DFT results

With GGA-PBEsol, we obtain for the (11-20) surface of TaMoC2 [P-6m2] (5.9 Å film) an E_surf of 3.32 J m-2. With PET-OMat-S (machine-learned potential), we obtain for the (100) face of HfZrSe4 [I-4m2] (5.3 Å slab) an E_surf of 0.13 J m-2. Calculations on the (010) face of Ta2O5 [Cmmm] (6.6 Å slab) with RPBE yield an E_surf of 0.52 J m-2. Calculations on the (010) face of Hf2TiMoC4 [C2/m] (4.7 Å slab) with PET-OMat-S (machine-learned potential) yield an E_surf of 3.14 J m-2. Calculations on the (010) face of W3Mo [Cmmm] (4.4 Å slab) with r²SCAN (remark: doubtful: it includes the strain energy of another functional's geometry) yield an E_surf of 3.24 J m-2. With GGA-PBE, we obtain for the (001) face of BiGaO3 [C2/m] (6.9 Å slab) an E_surf of 0.31 J m-2. With PET-OMat-S (machine-learned potential), we obtain for the (111) surface of vacancy-ordered double perovskite Rb2TiCl6 [Fm-3m] (11.4 Å film) an E_surf of 0.04 J m-2. Calculations on the (001) surface of Ti3O5 [Cmcm] (14.6 Å film) with r²SCAN (remark: doubtful: it includes the strain energy of another functional's geometry) yield an E_surf of 1.19 J m-2. Calculations on the (111) face of L12 PtAu3 (9.3 Å slab) with SevenNet-l3i5 (machine-learned potential) yield an E_surf of 0.95 J m-2. Calculations on the (11-20) face of SrMn2P2 [P-3m1] (7.5 Å slab) with LDA (remark: doubtful: it includes the strain energy of another functional's geometry) yield an E_surf of 1.37 J m-2. Calculations on the (110) face of TiCo2Al [P4/mmm] (6.2 Å slab) with LDA (remark: doubtful: it includes the strain energy of another functional's geometry) yield an E_surf of 2.23 J m-2. Calculations on the (001) face of B1 AlN (10.1 Å slab) with LDA yield an E_surf of 1.67 J m-2. With GGA-PBEsol, we obtain for the (111) face of bcc Nb (5.7 Å slab) an E_surf of 2.63 J m-2. In the lab, Nb (Im-3m) shows a mean surface energy of 2.1 J/m² (high temperature, near melting point). With LDA, we obtain for the (11-20) face of Si3C [R3m] (6.8 Å slab) (remark: doubtful: it includes the strain energy of another functional's geometry) an E_surf of 1.28 J m-2. With MACE-MPA-0+D3(BJ) (machine-learned potential), we obtain for the (001) face of InSe [Pnnm] (4.1 Å slab) an E_surf of 0.27 J m-2. Calculations on the (001) face of TaNb2C3 [I4/mmm] (13.5 Å slab) with PET-OMat-S (machine-learned potential) yield an E_surf of 1.22 J m-2. With GGA-PBEsol, we obtain for the (11-20) face of Y3AlN4 [R-3m] (6.7 Å slab) an E_surf of 1.86 J m-2. With GGA-PBEsol, we obtain for the (010) face of FeCoNi [Imm2] (5.3 Å slab) an E_surf of 2.78 J m-2. With GGA-PBEsol, we obtain for the (11-20) face of Pb2SSe [R-3m] (6.4 Å slab) an E_surf of 0.61 J m-2. With GGA-PBEsol, we obtain for the (110) face of NaCl-type CsF (4.3 Å slab) an E_surf of 0.20 J m-2. With LDA, we obtain for the (010) face of LiMg2Sn [Cm] (8.1 Å slab) an E_surf of 0.60 J m-2. With r²SCAN, we obtain for the (100) face of RhNiAs [P4/nmm] (7.1 Å slab) (remark: doubtful: it includes the strain energy of another functional's geometry) an E_surf of 1.65 J m-2. Calculations on the (110) face of RuIrGeSi [P4mm] (8.2 Å slab) with GGA-PBEsol yield an E_surf of 1.44 J m-2. With GGA-PBEsol, we obtain for the (110) face of chalcopyrite CuAlS2 (5.6 Å slab) an E_surf of 0.58 J m-2. With GGA-PBEsol, we obtain for the (010) surface of Si2GeN4 [P21/m] (4.4 Å film) an E_surf of 2.75 J m-2. Calculations on the (100) face of RbGaF4 [I-4m2] (7.4 Å slab) with LDA yield an E_surf of 0.06 J m-2. Calculations on the (100) face of TiMoSi2 [Pmn21] (5.9 Å slab) with r²SCAN yield an E_surf of 2.00 J m-2. Calculations on the (11-20) surface of ZnZrO3 [R3c] (10.6 Å film) with GGA-PBEsol yield an E_surf of 1.32 J m-2. Calculations on the (10-11) surface of Sn4As3 [R-3m] (10.6 Å film) with GGA-PBE (remark: doubtful: it includes the strain energy of another functional's geometry) yield an E_surf of 0.42 J m-2. With r²SCAN+D3(BJ), we obtain for the (010) face of In5NP3As [Imm2] (6.1 Å slab) an E_surf of 0.90 J m-2. With PET-MAD-S 1.6 (machine-learned potential), we obtain for the (100) face of InGaTe5 [I-4] (7.9 Å slab) an E_surf of 0.19 J m-2. With LDA, we obtain for the (010) face of monoclinic ZrO2 [P21/c] (5.2 Å slab) (remark: doubtful: it includes the strain energy of another functional's geometry) an E_surf of 2.56 J m-2. When ZrO2 (monoclinic, P21/c) is measured, the mean surface energy is 1.9 J/m² (surface enthalpy, derived from experimental data).